DFT results

- cubic AgRuPr4 (F-43m): r²SCAN+rVV10 density ρ 7.65 g/cm3, decomposition energy (negative if stable) 7 meV per atom, DOS(EF) 0.98 per eV per atom
- rhombohedral WSr3O6 (R-3): r²SCAN+rVV10 density ρ 6.11 g/cm3, decomposition energy (negative if stable) 33 meV per atom, cohesive energy (E_coh) 6.15 eV/atom